Computed values

r2SCAN meta-GGA run on CrTaF6 in I4/mmm finished: volume = 17.2 Å³ per atom
r2SCAN meta-GGA run on Ru0.733Sc0.267Al in Pm-3m, random solid solution finished: volume = 14.6 Å³ per atom
r2SCAN+rVV10 run on ZrTe1.5S1.5 in P21/m, random solid solution finished: volume = 26.2 Å³ per atom